We ran PBEsol with a finer k-mesh on r²SCAN+rVV10 geometries on a shorted capacitor of polar (Pca21) Hf0.5Zr0.5O2 (001) between Ir(110) electrodes (8 cation planes thick, ordered alloy, fcc Ir strained to fit the film, abrupt single-domain model, polarization counted from cubic fluorite) (remark: the same calculation in HSE06 missed its lab check) and found that its electron barrier (interface that the polarization points away from) is 1.97 eV, its electron barrier (interface that the polarization points toward) is 2.06 eV, its hole barrier (interface that the polarization points away from) is 2.07 eV and its hole barrier (interface that the polarization points toward) is 1.98 eV.
We ran HSE06 band edges on the r²SCAN+rVV10 line-up on the short-circuited Ru(0001)/Pca2_1-Hf0.5Zr0.5O2(111)/Ru(0001) heterostructure (6 cation planes thick, ordered alloy, at -1% biaxial strain, hcp Ru strained to fit the film, abrupt single-domain model, polarization counted from cubic fluorite) (remark: this method missed its lab check) and found that its electron barrier (interface that the polarization points away from) is 2.23 eV, its electron barrier (interface that the polarization points toward) is 2.46 eV, its hole barrier (interface that the polarization points away from) is 3.54 eV and its hole barrier (interface that the polarization points toward) is 3.31 eV.
When a short-circuited Ni(111)/wurtzite AlN(0001)/Ni(111) capacitor (8 cation planes thick, fcc Ni strained to fit the film, abrupt single-domain model) is calculated with HSE06 band edges on the r²SCAN+rVV10 line-up (remark: this method missed its lab check), the electron barrier (interface that the polarization points away from) is 3.03 eV, the electron barrier (interface that the polarization points toward) is 3.26 eV, the hole barrier (interface that the polarization points away from) is 2.64 eV and the hole barrier (interface that the polarization points toward) is 2.41 eV.
When a T-phase (P4mm) PbZr0.5Ti0.5O3 (001) layer between two grounded Cu (001) contacts (17 cation planes thick, ending in PbO, ordered alloy, fcc Cu strained to fit the film, single domain) is calculated with RPBE on r²SCAN+rVV10 geometries (remark: the same calculation in HSE06 missed its lab check; an interface reacted), the electron barrier (interface that the polarization points away from) is 0.92 eV, the electron barrier (interface that the polarization points toward) is 0.79 eV, the hole barrier (interface that the polarization points away from) is 1.56 eV and the hole barrier (interface that the polarization points toward) is 1.69 eV.
We ran TASK on r²SCAN+rVV10 geometries on a short-circuited RhAl(110)/Hf0.5Zr0.5O2(001)/RhAl(110) capacitor with a ferroelectric Pca2_1 film (8 cation planes thick, ordered alloy, CsCl-type RhAl strained to fit the film, abrupt single-domain model, polarization counted from cubic fluorite) (remark: the same calculation in HSE06 missed its lab check) and found that its electron barrier (interface that the polarization points away from) is 1.97 eV, its electron barrier (interface that the polarization points toward) is 2.41 eV, its hole barrier (interface that the polarization points away from) is 3.38 eV and its hole barrier (interface that the polarization points toward) is 2.95 eV.
We ran LDA on r²SCAN+rVV10 geometries on a short-circuited SrIrO3/PbTiO3/SrIrO3 (001) capacitor with a tetragonal P4mm film and SrO-terminated electrodes (17 cation planes thick, ending in TiO2, cubic perovskite SrIrO3 strained to fit the film, abrupt single-domain model) (remark: the same calculation in HSE06 missed its lab check; carriers spilled into the film in r2SCAN+rVV10, so barriers and fields reflect a pinned band edge, not the interface) and found that its electron barrier (interface that the polarization points away from) is 1.01 eV, its electron barrier (interface that the polarization points toward) is -0.21 eV, its hole barrier (interface that the polarization points away from) is 0.54 eV and its hole barrier (interface that the polarization points toward) is 1.76 eV.
When a shorted capacitor of wurtzite Al0.67Sc0.33N (0001) between Pt(111) electrodes (8 cation planes thick, ordered alloy with zigzag chains of the rarer cation, fcc Pt strained to fit the film, abrupt single-domain model, with 1/3 N added for each outermost cation at its top interface, polarized toward the top interface) is calculated with PBEsol with a finer k-mesh on r²SCAN+rVV10 geometries (remark: the same calculation in HSE06 missed its lab check), the electron barrier (interface that the polarization points away from) is 1.49 eV, the electron barrier (interface that the polarization points toward) is 1.85 eV, the hole barrier (interface that the polarization points away from) is 1.32 eV and the hole barrier (interface that the polarization points toward) is 0.97 eV.
When a short-circuited SrRuO3/BaTiO3/SrRuO3 (001) capacitor with a tetragonal P4mm film and RuO2-terminated electrodes (17 cation planes thick, ending in BaO, cubic perovskite SrRuO3 strained to fit the film, abrupt single-domain model, with La in place of all the outermost cations at its top interface, polarized away from the top interface, reached by spontaneous reversal from the opposite polarity) is calculated with PBEsol on r²SCAN+rVV10 geometries (remark: the same calculation in HSE06 missed its lab check; sensitive to spin; a band edge is near the Fermi level in r2SCAN+rVV10, so carriers may spill into the film), the electron barrier (interface that the polarization points away from) is 0.19 eV, the electron barrier (interface that the polarization points toward) is -0.05 eV, the hole barrier (interface that the polarization points away from) is 1.63 eV and the hole barrier (interface that the polarization points toward) is 1.87 eV.
When a shorted capacitor of wurtzite Al0.67Sc0.33N (0001) between V-ended VN(111) electrodes (8 cation planes thick, ordered alloy with zigzag chains of the rarer cation, rock-salt VN strained to fit the film, abrupt single-domain model) is calculated with r²SCAN+rVV10 (remark: the same calculation in HSE06 missed its lab check; an electrode reconstructed), the electron barrier (interface that the polarization points away from) is 0.78 eV, the electron barrier (interface that the polarization points toward) is 1.58 eV, the hole barrier (interface that the polarization points away from) is 2.55 eV and the hole barrier (interface that the polarization points toward) is 1.75 eV.
We ran RPBE on r²SCAN+rVV10 geometries on a shorted capacitor of polar (Pca21) Hf0.5Zr0.5O2 (001) between Mo(110) electrodes (8 cation planes thick, ordered alloy, bcc Mo strained to fit the film, abrupt single-domain model, polarization counted from cubic fluorite, with Ti in place of all the outermost cations at its top interface, polarized toward the top interface) (remark: the same calculation in HSE06 missed its lab check) and found that its electron barrier (interface that the polarization points away from) is 1.57 eV, its electron barrier (interface that the polarization points toward) is 1.79 eV, its hole barrier (interface that the polarization points away from) is 2.60 eV and its hole barrier (interface that the polarization points toward) is 2.38 eV.
We ran TASK on r²SCAN+rVV10 geometries on a T-phase (P4mm) PbTiO3 (001) layer between two grounded Pd (001) contacts (16 cation planes thick, ending in TiO2 below and PbO above, fcc Pd strained to fit the film, abrupt single-domain model, polarized toward the top interface) (remark: the same calculation in HSE06 missed its lab check) and found that its electron barrier (interface that the polarization points away from) is 1.40 eV, its electron barrier (interface that the polarization points toward) is 0.78 eV, its hole barrier (interface that the polarization points away from) is 1.13 eV and its hole barrier (interface that the polarization points toward) is 1.76 eV.
We ran r²SCAN+rVV10 on a shorted capacitor of wurtzite Al0.67Sc0.33N (0001) between Zr-ended ZrN(111) electrodes (8 cation planes thick, ordered alloy with zigzag chains of the rarer cation, rock-salt ZrN strained to fit the film, abrupt single-domain model) (remark: the same calculation in HSE06 missed its lab check) and found that its electron barrier (interface that the polarization points away from) is 0.80 eV, its electron barrier (interface that the polarization points toward) is 0.36 eV, its hole barrier (interface that the polarization points away from) is 2.40 eV and its hole barrier (interface that the polarization points toward) is 2.84 eV.
We ran PBEsol with a finer k-mesh on r²SCAN+rVV10 geometries on a wurtzite Al0.67Sc0.33N(0001) capacitor with B-terminated TiB2(0001) electrodes under short-circuit boundary conditions (8 cation planes thick, ordered alloy with zigzag chains of the rarer cation, AlB2-type TiB2 strained to fit the film, abrupt single-domain model) (remark: the same calculation in HSE06 missed its lab check; the electrode is strained by up to 6.8%; an electrode reconstructed) and found that its electron barrier (interface that the polarization points away from) is 1.05 eV, its electron barrier (interface that the polarization points toward) is 2.35 eV, its hole barrier (interface that the polarization points away from) is 1.97 eV and its hole barrier (interface that the polarization points toward) is 0.66 eV.
We ran RPBE on r²SCAN+rVV10 geometries on the short-circuited W(110)/Pca2_1-Hf0.5Zr0.5O2(001)/W(110) heterostructure (8 cation planes thick, ordered alloy, bcc W strained to fit the film, abrupt single-domain model, polarization counted from cubic fluorite, with 1/2 H added for each outermost cation at its top interface, polarized away from the top interface) (remark: the same calculation in HSE06 missed its lab check) and found that its electron barrier (interface that the polarization points away from) is 1.63 eV, its electron barrier (interface that the polarization points toward) is 1.70 eV, its hole barrier (interface that the polarization points away from) is 2.53 eV and its hole barrier (interface that the polarization points toward) is 2.46 eV.
We ran LDA on r²SCAN+rVV10 geometries on a short-circuited SrRuO3/PbTiO3/SrRuO3 (001) capacitor with a tetragonal P4mm film and RuO2-terminated electrodes (17 cation planes thick, ending in PbO, cubic perovskite SrRuO3 strained to fit the film, abrupt single-domain model, with Sr in place of all the outermost cations at its top interface, polarized toward the top interface) (remark: the same calculation in HSE06 missed its lab check; carriers spilled into the film in r2SCAN+rVV10, so barriers and fields reflect a pinned band edge, not the interface) and found that its electron barrier (interface that the polarization points away from) is 0.84 eV, its electron barrier (interface that the polarization points toward) is -0.32 eV, its hole barrier (interface that the polarization points away from) is 0.70 eV and its hole barrier (interface that the polarization points toward) is 1.87 eV.
We ran PBEsol with a finer k-mesh on r²SCAN+rVV10 geometries on a metal–ferroelectric–metal stack (P4mm PbTiO3 (001) film, IrAl (001) electrodes with Ir termination, short-circuited) (16 cation planes thick, ending in TiO2 below and PbO above, CsCl-type IrAl strained to fit the film, abrupt single-domain model, polarized toward the top interface) (remark: the same calculation in HSE06 missed its lab check; the electrode is strained by up to 8.3%) and found that its electron barrier (interface that the polarization points away from) is 0.68 eV, its electron barrier (interface that the polarization points toward) is 0.65 eV, its hole barrier (interface that the polarization points away from) is 1.02 eV and its hole barrier (interface that the polarization points toward) is 1.05 eV.